Calculated properties

AsPSe₃ in #12 by r2SCAN+D3(BJ) → reciprocal of the direction-averaged inverse hole effective mass 0.504 m_e
SrPtO₃ in #148, (112̄0) face, 11.1 Å thick layer by HISS (remark: doubtful: it includes the strain energy of another functional's geometry) → surface energy γ 1.3 J m⁻²
Sn5SSe4 in C2/m, (100) surface, 12.1 Å film by r2SCAN → IP 4.9 eV
BaCa₂Br₆ in #162, (112̄0) face, 14.7 Å thick layer by r2SCAN+D3(BJ)+SOC (remark: doubtful: it includes the strain energy of another functional's geometry) → surface energy γ 0.3 J m⁻²